{"formula": "V6FeGe", "sg": "Pm-3", "xc": "AM05", "mean density of states in a window of roughly ±0.2 eV centred on E_F [states/eV per atom]": 0.923}
{"formula": "FePd", "sg": "P63/mmc", "xc": "GGA-PBEsol", "mean density of states in a window of roughly ±0.2 eV centred on E_F [states/eV per atom]": 0.768, "Fermi-surface average of v_F [10⁵ m/s]": 3.778, "spin polarisation near the Fermi level [%]": -62.90, "largest local magnetic moment (spin contribution) [Bohr magnetons]": 2.852, "experiment": "FePd (CuAu (L1_0) type, ordered, P4/mmm): ordered moment 2.9 μB (for Fe, extrapolated to 0 K, neutron diffraction and magnetization)"}
{"formula": "Li2PbSn", "sg": "P4/mmm", "case": "-3% [110] uniaxial strain", "xc": "rVV10", "remark": "doubtful: the k-mesh, or the interpolation on it, may be too coarse", "mean density of states in a window of roughly ±0.2 eV centred on E_F [states/eV per atom]": 0.395, "Fermi-surface average of v_F [10⁵ m/s]": 9.473}
{"formula": "La2ZnNbO6", "sg": "P4/mmm", "case": "lattice fixed to that of La2ZnVO6", "xc": "GGA-PBE", "mean density of states in a window of roughly ±0.2 eV centred on E_F [states/eV per atom]": 0.341}
{"formula": "ordered Hf0.75Ti0.25N", "sg": "Pm-3m", "case": "+2.4% uniaxial deformation along [111], cell otherwise fixed", "xc": "GGA-PBEsol", "mean density of states in a window of roughly ±0.2 eV centred on E_F [states/eV per atom]": 0.373, "strain energy [meV per atom]": 8.582, "σ (uniaxial, tension positive) [GPa]": 10.70}
{"formula": "LiInPCl", "sg": "P-6m2", "xc": "r²SCAN", "mean density of states in a window of roughly ±0.2 eV centred on E_F [states/eV per atom]": 0.706, "Fermi-surface average of v_F [10⁵ m/s]": 2.299}
{"formula": "LiZnSb", "sg": "P4/nmm", "case": "(100) in-plane biaxial strain of +0.5%", "xc": "rev-vdW-DF2", "remark": "doubtful", "mean density of states in a window of roughly ±0.2 eV centred on E_F [states/eV per atom]": 0.082}
{"formula": "TiMoS2Te2", "sg": "P3m1", "xc": "LDA (VWN)", "mean density of states in a window of roughly ±0.2 eV centred on E_F [states/eV per atom]": 0.445}